Q: What does r2SCAN+rVV10 give for a neutral vacancy on the S sublattice (VS) (site 4 of 4) in orthorhombic MoNbZr<sub>2</sub>S<sub>8</sub> (#44) (24-atom supercell, referenced to the pure elements)?
A: The formation energy E<sub>f</sub> is 3.14 eV.

Q: What does PBEsol give for a (110)-oriented surface of tetragonal ordered Hf<sub>0.2</sub>Zr<sub>0.8</sub>Zn (#123) (4.6 Å thick) (remark: doubtful: this method may have relaxed the cell to another structure than the given one)?
A: The work function φ is 4.17 eV.

Q: What does PET-OMat-S (machine-learned potential) give for rhombohedral SnPd<sub>2</sub>Ti<sub>2</sub> (#166) (remark: without LO-TO splitting)?
A: The highest-frequency Γ mode without LO–TO splitting is 223 1/cm.

Q: What does BEEF-vdW give for rhombohedral GaZnAg<sub>2</sub>Sc<sub>4</sub> (#166)?
A: The DOS within ~0.4 eV of E<sub>F</sub> is 0.985 states/eV per atom.

Q: What does OFR2 give for Ir substituting for W in WAlO4 (C2/m) (1 in 6)?
A: The net spin magnetic moment per cell is 1 μ_B and the maximum local spin moment is 0.515 μ_B.

Q: What does r2SCAN give for a substitutional Pt impurity at the Co site (PtCo) (site 5 of 5) in trigonal Ni<sub>3</sub>Co<sub>5</sub>Fe<sub>2</sub> (#156) (20% Pt-doped)?
A: The DOS within ~0.4 eV of E<sub>F</sub> is 1.024 states/eV per atom, the spin polarization near E<sub>F</sub> is -72.71 %, the net spin magnetic moment per cell is 15.06 μ_B and the maximum local spin moment is 2.793 μ_B.

Task: estimate the PBEsol result for trigonal Ir<sub>9</sub>NbHf<sub>2</sub> (#164).
Answer: polycrystalline longitudinal sound velocity 5.315 km s⁻¹, polycrystalline transverse sound velocity 3.051 km s⁻¹ and θ<sub>D</sub>^el 409.8 K

Q: What does r2SCAN+D4 give for zinc incorporated on the boron sublattice in AlAg<sub>2</sub>BS<sub>4</sub> (I-4) (1 in 5)?
A: The calculated maximum bandgap in the neighbourhood of the Fermi energy is 2.582 eV and the calculated gap between the highest occupied and lowest unoccupied levels is 0.000 eV.

Q: What does HSE06 give for a (010)-oriented surface of monoclinic SnPb<sub>3</sub>S<sub>4</sub> (#12) (8.3 Å thick) (remark: doubtful: it includes the strain energy of another functional's geometry)?
A: The surface energy σ is 0.17 J/m^2.

Q: What does HSE06 give for a (100) film of Zr2Nb (about 8 Å thick, with V for the outermost Nb)?
A: The DOS within ~0.2 eV of E<sub>F</sub> is 0.966 states/eV per atom.

Task: estimate the PBEsol+DMFT result for cubic MnGe (manganese monogermanide) (#198).
Answer: maximum PM-phase persistent d-shell moment 1.265 μ_B, max. instantaneous d moment 2.288 μ_B and mass enhancement m*/m 2.725

Task: estimate the PBEsol result for the (100) surface of BaPd2InAl (P4/nmm) (4.6 Å film).
Answer: surface energy σ 0.77 J/m^2

Task: estimate the PET-OMat-S (machine-learned potential) result for tetragonal ordered ZrIn<sub>0.5</sub>Al<sub>0.5</sub> (#139).
Answer: modulus of rigidity (Hill average) 46.05 GPa, polycrystalline Young's modulus (Hill) 119.1 GPa, C11 127.6 GPa, C12 76.37 GPa, C13 79.28 GPa and C33 139.9 GPa

Q: What does PBEsol give for cubic Al<sub>2</sub>Rh (#225)?
A: The average volume per atom is 16.4 Å³ per atom.

Task: estimate the r2SCAN result for a neutral W vacancy in TaWMoP3 (R3) (24-atom cell, from the pure elements).
Answer: formation energy E<sub>f</sub> 1.65 eV

Task: estimate the PBEsol result for a (11-20)-oriented surface of rhombohedral KAsF<sub>6</sub> (potassium hexafluoroarsenate) (#166) (11.2 Å thick).
Answer: electron affinity 4.19 eV

Task: estimate the LDA result for the (010) surface of Cs4IrO4 (C2/m) (6.7 Å film).
Answer: net magnetization 0.33 μB per atom

Task: estimate the r2SCAN+D3(BJ) result for tetragonal YBa<sub>2</sub>O<sub>3</sub>F (#129).
Answer: average volume per atom 18.4 Å³ per atom

Task: estimate the PBEsol result for neutral Ge on the Si site (GeSi) (next to 2 C) in orthorhombic Si<sub>4</sub>C<sub>3</sub>Ge (#26) (32-atom supercell, referenced to the pure elements).
Answer: formation energy E<sub>f</sub> 0.63 eV

Q: What does r2SCAN+D3(BJ) give for a (11-20)-oriented surface of trigonal RhLiKF<sub>6</sub> (#149) (7.8 Å thick) (remark: doubtful: it includes the strain energy of another functional's geometry)?
A: The surface energy σ is 0.94 J/m^2.

Q: What does BEEF-vdW give for a substitutional Se impurity at the S site (SeS) in monoclinic La<sub>6</sub>SbTe<sub>3</sub>S<sub>2</sub> (#12) (1 of 6 replaced)?
A: The DOS within ~0.4 eV of E<sub>F</sub> is 0.684 states/eV per atom.

Task: estimate the DD-RSH-CAM result for a neutral Al vacancy (site 6 of 7) in Al7P3As4 (P1) (28-atom cell) (remark: doubtful).
Answer: calculated maximum bandgap in the neighbourhood of the Fermi energy 1.125 eV

Task: estimate the N12 result for a neutral vacancy on the Ba sublattice (VBa) in monoclinic MnMg<sub>2</sub>BaSe<sub>4</sub> (#11) (32-atom supercell) (remark: doubtful: the moment doesn't fit the electron count, so bands are partly filled on this k-mesh).
Answer: net spin magnetic moment per cell 1.333 μ_B and maximum local spin moment 3.851 μ_B

Q: What does r2SCAN+rVV10 give for a sheet of MnPd2O6 (P-31m) (2 layers)?
A: The average nearest-neighbour interatomic distance is 1.934 angstrom, the thickness between the outermost atoms is 6.241 angstrom and the average interlayer spacing is 4.306 angstrom.

Task: estimate the EV93 result for tetragonal RhLaMgGe<sub>2</sub> (#119).
Answer: DOS within ~0.2 eV of E<sub>F</sub> 0.433 states/eV per atom

Q: What does PET-OMat-S (machine-learned potential) give for Hf2TaNi (P4/mmm)?
A: The formation enthalpy is -0.19 eV per atom.

Q: What does PBEsol give for a (110)-oriented surface of tetragonal AgAu<sub>2</sub>Nb (#123) (4.1 Å thick)?
A: The surface energy σ is 1.60 J/m^2.

Q: What does BEEF-vdW give for orthorhombic PtNiCo<sub>4</sub>W<sub>2</sub> (#65)?
A: The DOS within ~0.4 eV of E<sub>F</sub> is 0.929 states/eV per atom.

Task: estimate the MGGAC result for triclinic Sb<sub>2</sub>SeTe<sub>2</sub> (#2).
Answer: effective mass of electrons 0.18 m_e

Q: What does HSE06 give for neutral Ge on the Si site (GeSi) (site 2 of 5) in orthorhombic ordered Ge<sub>0.125</sub>Si<sub>0.875</sub> (#51) (32-atom supercell)?
A: The calculated maximum bandgap in the neighbourhood of the Fermi energy is 1.082 eV and the calculated gap between the highest occupied and lowest unoccupied levels is 1.082 eV.

Task: estimate the rVV10 result for PtOF2 (Pca21).
Answer: formation enthalpy -1.06 eV per atom

Task: estimate the HLE17 result for the (001) surface of BeP2 (P21/c) (3.4 Å film).
Answer: VBM depth below vacuum 6.59 eV